Crystal; Symmetry; Case; Theory; Remark; Result
decomposition of surface-bound CH2 to surface-bound CH and hydrogen adatom on Pt(111); -; -; r2SCAN+rVV10//rev-vdW-DF2; not checked against measurements; reaction energy E_rxn, non-interacting separate adsorbates -0.77 eV
gas-phase reaction SbH2(SH) → SbH2 + SH; -; -; ωB97M-V//PBE0-D3(BJ); not checked against measurements; "bond dissociation enthalpy at 298 K 247.3 kJ mol⁻¹; ΔG (298 K, 1 bar) 206 kJ mol⁻¹; ΔG (500 K, 1 bar) 178 kJ mol⁻¹; ΔG (700 K, 1 bar) 151 kJ mol⁻¹"
gaseous VMe2⁺; -; quintet, rearranged, cation of: dimethylvanadium; ωB97X-D3(BJ); -; shortest V–C interatomic distance 2.431 angstrom
Al8Mo3; C2/m, No. 12; Mo-rich by 0.2 at.%, β = 101°; RPBE + transition-state theory with r2SCAN vibrations; "the same calculation in r2SCAN missed its lab check on diffusion in compounds; a lower path may exist"; "activation energy for net-transport (non-tracer) diffusion of whole formula units along the a axis at 300 °C 2.63 eV; base-10 logarithm of the formula-unit diffusion coefficient for net, non-tracer transport parallel to a, in cm²/s, at 100 °C -38.2; base-10 logarithm of the formula-unit diffusion coefficient for net, non-tracer transport parallel to a, in cm²/s, at 300 °C -25.7; base-10 logarithm of the formula-unit diffusion coefficient for net, non-tracer transport parallel to a, in cm²/s, at 400 °C -22.3"
indium zinc oxide (amorphous, 1 In per 3 Zn); -; "O atom (bonded to 1 In and 2 Zn; to 3 In and 1 Zn without the defect; 1.33 Å from the defect) at interstitial H (charge -1; as a hydroxyl; nearest metals Zn at 2.2 Å, In at 2.4 Å, Zn at 2.5 Å, In at 2.6 Å and Zn at 2.6 Å)"; HSE06 on r2SCAN geometries; "such values missed their lab check; a learned potential made the glass; it may ionize in a larger cell; metals trap two of the electrons, and in HSE06 such forms are almost never as stable as charge +1; includes a lasting rearrangement of the glass; the sign means little, as η is near 1"; C_Q(¹⁷O) 2.65 MHz
dipolar dissociation (DD) channel e⁻ + BCl2(NH2) → [NH2]⁻ + [BCl2]⁺ + e⁻ (gas phase); -; -; r2SCAN-D4//ωB97X-D3(BJ); not checked against measurements; minimum energy thermochemically required for the reaction at 0 K 12.40 eV
bare (001) surface of C54-TiSi2; -; "surface Ti atom (bonded to 7 Si, and to Cl of the adsorbate; level with the adsorbate-free surface's top heavy atom) beside adsorbed atomic Cl, θ = 0.64 nm⁻²"; RPBE ΔSCF on r2SCAN+rVV10 geometries; "its lab check passed, but had no case like this; the thin slab distorts; the surface is metastable, as it has a lower form; includes a rearrangement of the slab; its calibration, in a metal, may not carry over; a bond of the surface opens"; binding energy of the Ti 2p3/2 photoemission line (zero at the Fermi level, calibrated using one measured line) 453.95 eV
B- and P-doped silica glass with B:P:Si = 3:2:14 (simulated as Si28B6P4O75); -; reaction P=O + H2O → P(OH)-OH of one molecule with one P=O bond, at one 1.45 Å bond picked as typical, with the attacked P bonded to O at 1.45, O at 1.57, O at 1.57 and O at 1.58 Å, and the double bond's O to P at 1.45 Å, the 2nd of 2 such, with the molecule beside it, before it reacts; r2SCAN+rVV10; the glass is a bond-switching model; "distance from the attacked P to the double bond's O 1.46 Å; distance of the molecule's oxygen atom from the attacked phosphorus atom 3.57 angstrom; distance between the O of the molecule and the transferred H 0.98 angstrom; distance from the double bond's O to the transferred H 1.89 Å"
amorphous In-Ga-Zn oxide (In:Ga:Zn = 1:3:6); -; "In atom (neighbours O at 2.17, 2.17, 2.19, 2.21, 2.21 and 2.25 Å; nearest metal Zn at 2.96 Å; 7.25 Å from the defect) at an O vacancy (charge +1; the missing O was bonded to 2 Ga and 1 Zn; nearest metals Ga at 1.8 Å, Zn at 2.2 Å, Ga at 2.3 Å, Zn at 3.1 Å and Ga at 3.1 Å)"; r²SCAN; "not checked against measurements; a learned potential made the glass; it may ionize in a larger cell; this method's Ga and In couplings were 30 to 70% too small in two measured radicals; the isotropic part lacks core polarization; this form is never the stable one in HSE06"; "isotropic hyperfine constant A_iso of ¹¹⁵In 39.4 MHz; ¹¹⁵In hyperfine coupling tensor principal component (smallest in magnitude) 39.4 MHz; ¹¹⁵In A-tensor principal value (middle by absolute value) 39.5 MHz; ¹¹⁵In hyperfine interaction along the principal axis of strongest coupling 39.5 MHz"
anatase titania; I4_1/amd, No. 141; point defect V_Ti, charge 0, spin 1, about C1 symmetry, nucleus: O with 2 Ti at 1.80 to 1.82 Å, 3.25 Å from the atom with the most spin; HSE06; the state is in doubt; "¹⁷O isotropic hyperfine coupling constant -3.90 MHz; ¹⁷O anisotropic HFCC A_aniso (A∥ = A_iso + 2A_aniso) -1.31 MHz; ¹⁷O quadrupolar coupling constant CQ -0.62 MHz; EFG asymmetry parameter η 0.62; local spin population from Voronoi analysis 0.013 electrons; l = 0 projected spin population in the atom's PAW sphere 0.001 electrons"
reaction TaH3(cyclo[CCHCHCHCH])(Cp)* → TaH3(Cp)* + cyclo[CCHCHCHCH]* on Si-terminated TaSi2(10-12); -; -; optB88-vdW//rev-vdW-DF2; "this method puts whole depositions too far uphill; the surface itself rearranges"; reaction energy E_rxn, non-interacting separate adsorbates -0.66 eV
layered hexagonal (held flat) Al0.75Sc0.25N with La on 8.33% of the cation sites; -; clamped to the wurtzite phase's (0001) plane at +1% biaxial strain, one quasi-random Al32Sc12La4N48 cell; r2SCAN+rVV10; -; "Bader charge of Al (average) 2.50 e; Bader charge of La (average) 1.74 e; Bader charge of Sc (average) 1.86 e; Bader charge of N (average) -2.28 e"
otherwise H-covered Si(001) with a (2×1) reconstruction; -; reaction Ga(CH3)3(g) → Ga(CH3)2* + CH3* (dissociative adsorption) at neighbouring atoms of two dimers in one row (bare Ge and bare Ge), 2.36 nm² supercell; rev-vdW-DF2//r2SCAN+rVV10; not checked against measurements; reaction energy ΔE, separated reactants → product -2.36 eV
β-Si3N4(0001) with 6.0 F and 6.0 NH per nm²; -; "Al atom (in C4H10AlO; bonded to O and C, and to 2 F of the surface) of reacted AlMe2(OiPr) (split into C4H10AlFO (with F from the slab, on F) and CH3 (on Si)), θ = 0.67 nm⁻²"; r2SCAN on r2SCAN+rVV10 geometries; other products may be lower; "atoms-in-molecules (AIM) charge on Al in the ground state 2.42 e; Bader charge on Al in the core-hole state, including the charge of the hole 2.77 e; core-hole-induced increase in the adsorbate's Bader electron count (overestimates CT) 0.18"
sphalerite-structure Al0.75Sc0.25N:Gd (16.7 at.% of cations); -; fully relaxed, single Al28Sc12Gd8N48 SQS; PBEsol; not checked against measurements; unit-cell edge length a 4.640 angstrom
Si(111) with a full layer of H, one on each top Si atom; -; etch step (*Si)3SiCl + Cl2(g) → (*Si)2SiCl2 + *SiCl (Cl2 breaking the Si-Si back bond), 1.15 nm² supercell; r2SCAN+rVV10; not checked against measurements; adsorption energy before reaction (negative if bound) -0.23 eV
low-cristobalite SiO2(101) (NH2 coverage: 4.9 nm⁻²); -; band of the symmetric N-H stretch of weakly hydrogen-bonded NH2 bonded to Si (one mode per cell) at the reacting site before the step N-H* + SiMe3(NMe2) → N-SiMe3* + HNMe2, 1.6 nm² surface cell; PBEsol; "not checked against measurements; one of several forms of this termination; rough, from few k-points"; sum of the two in-plane components of the infrared intensity per cell 350 km/mol
reaction Ru(PhEt)(chd)* → Ru(cyclo[CH2CHCHCHCHCH])(PhEt)* + H* on Ru(0001) precovered with 3.8 NH per nm²; -; 1.59 nm² cell, PhEt: ethylbenzene, chd: 1,3-cyclohexadiene; r2SCAN+rVV10//rev-vdW-DF2; "the same calculation in rev-vdW-DF2 missed its lab check on clean surfaces' barriers; any barrier to entering the layer is left out"; transition-state energy relative to the gas-phase reactant -0.54 eV
low-density amorphous InGaZnO4 (5.53 g/cm³); -; Ga atom (bonded to 4 O at 1.82 to 1.87 Å) (the higher in coupling of 2 such), pristine, quenched model 8; r²SCAN; "such values missed their lab check; a learned potential made the glass"; "nuclear quadrupole coupling constant C_Q of ⁷¹Ga 14.9 MHz; EFG asymmetry parameter η 0.58"
isolated neutral Cr–La atom pair; -; lowest-energy state found, zero impact parameter, as a function of c.m. collision energy; scalar-relativistic r2SCAN; not checked against measurements; "minimum approach distance at an energy of 300 eV 0.852 angstrom; minimum approach distance at an energy of 1000 eV 0.615 angstrom; minimum approach distance at an energy of 3000 eV 0.4419 angstrom"
H atom elimination from GeH2(NH2)2 upon gas-phase electron capture to leave the GeH(NH2)2⁻ anion; -; -; B2GP-PLYP-D3(BJ)//ωB97X-D3(BJ); not checked against measurements; minimum energy thermochemically required for the reaction at 0 K 2.02 eV
silylation channel of the gas-phase Co(CH2CHCH2)(CO)3 + SiH4 reaction leading to Co(SiH3)(CO)3 + CH3CHCH2; -; -; transition-state theory with Eckart tunneling on PW6B95-D3(BJ)//ωB97X-D3(BJ); "not checked against measurements; part of the path wasn't followed, so the barrier may be higher"; "log10 of the bimolecular rate constant in cm³/(molecule·s) at 100 °C (high-pressure limit) -27.5; log10 of the bimolecular rate constant in cm³/(molecule·s) at 200 °C (high-pressure limit) -24.4; log10 of the bimolecular rate constant in cm³/(molecule·s) at 300 °C (high-pressure limit) -22.4; log10 of the bimolecular rate constant in cm³/(molecule·s) at 400 °C (high-pressure limit) -20.9"
HZO; Pc, No. 7; point defect Ge_Hf, ferroelectric orthorhombic phase with alternating (001) planes of Hf and Zr, q = 0; r²SCAN; -; "average Bader charge of 3 O atoms 1.9 Å from the defect center -1.32 e; average Bader charge of 2 O atoms 2.0 Å from the defect center -1.31 e; Bader charge on a single O atom at 2.2 Å from the defect centre -1.32 e; Bader charge on a single O atom at 2.8 Å from the defect centre -1.27 e; Bader charge on a single O atom at 3.2 Å from the defect centre -1.31 e; Bader charge on a single Zr atom at 3.3 Å from the defect centre 2.68 e"
the reaction HCHO* → CH2* + O* on Al-terminated Al3Ti(110); -; -; RPBE//rev-vdW-DF2; not checked against measurements; reaction energy E_rxn, non-interacting separate adsorbates -1.68 eV
3C-silicon carbide; F-43m, No. 216; point defect Ga_Si; r²SCAN; -; "number of unpaired electrons (q = 0) 1; number of unpaired electrons (q = -1) 0.0"
excess Ru atom in non-crystalline Nb2O5; -; mean over the most stable site of each cell; r²SCAN; "not checked against measurements; a learned potential made the glass; charge or spin leaves the guest in some cells; an electronic state is unsure"; (2+/+) thermodynamic transition level above the valence band edge 2.38 eV
the aqueous reaction SiF3(SiH3) + H2O2 → SiF3(OSiH3) + H2O; -; undissociated molecules at 1 mol/L in pure water, no explicit solvent; ωB97M-V/SMD//B3LYP-D4; checked against only a few measurements; "ΔG_rxn at 25 °C -533.8 kJ mol⁻¹; ΔrE (electronic) -551.9 kJ mol⁻¹"
Ga-doped wurtzite Al0.67Sc0.33N with Ga on 33.3% of cation sites; -; no applied stress, one SQS realization with cell contents Sc16Al16Ga16N48, uniformly poled (one domain); LDA; not checked against measurements; "stiffness coefficient C11 299 GPa; stiffness coefficient C12 153 GPa; stiffness coefficient C13 135 GPa; stiffness coefficient C33 214 GPa; stiffness coefficient C44 86 GPa"
gaseous EtC≡CEt; -; name: 3-hexyne; PBE0-D3(BJ)//ωB97X-D3(BJ); -; "vertical ionization energy 9.14 eV; adiabatic ionisation energy 8.83 eV"
CCHCHCCHC* → CHCCHCHC* + C* on N-precovered Rh(111) (4.0 N/nm²); -; supercell area of 1.01 nm²; harmonic transition-state theory on optB88-vdW//rev-vdW-DF2; "the same calculation in rev-vdW-DF2 missed its lab check on clean surfaces' barriers; the layer rearranges into a higher form than its reference, and a lower one may exist"; "log10 of the rate constant of the forward reaction in s⁻¹ at 200 °C -0.7; log10 of the rate constant of the forward reaction in s⁻¹ at 300 °C 1.9; log10 of the rate constant of the forward reaction in s⁻¹ at 400 °C 3.6; log10 of the reverse rate constant in s⁻¹ at 300 °C, per site at unit coverages 2.6"
OH-terminated disordered RuO2 layer on Ru(0001) at 3.8 OH/nm², modelling native ruthenium oxide; -; "reaction O-H* + Ru(tmm)(CO)3 → O-Ru(CO)3(tmm·H)* (Ru(tmm)(CO)3 = tricarbonyl(trimethylenemethane)ruthenium) at a full inhibitor layer of (dimethylamino)trimethylsilane (bound by SiMe3(NMe2) + H* → SiC3H9* + C2H7N; 2.5 per nm²), less one molecule per cell,, surface cell area 1.57 nm², p = 10 Pa"; transition-state theory on rev-vdW-DF2//r2SCAN+rVV10; "not checked against measurements; its electronic state is in doubt; one patch of a glass that a learned potential made; other bonds change too; with estimated vibrations"; base-10 logarithm of the unimolecular rate constant from the adsorbed state in s⁻¹ at 250 °C 2.2
hafnon (hafnium orthosilicate); -; N_O–V_O center, charge +2, spin 1/2, about Cs symmetry, nucleus: O with 1 Si at 1.63 Å and 2 Hf at 2.12 to 2.30 Å, 2.71 Å from the atom with the most spin, mean of 2 alike; HSE06; -; "¹⁷O HFC principal value Aii (lowest in magnitude) -7.36 MHz; intermediate-magnitude principal value of the ¹⁷O hyperfine tensor -7.48 MHz; ¹⁷O A-tensor eigenvalue of largest magnitude -23.2 MHz; core spin-polarisation contribution to A_iso(¹⁷O) 4.03 MHz"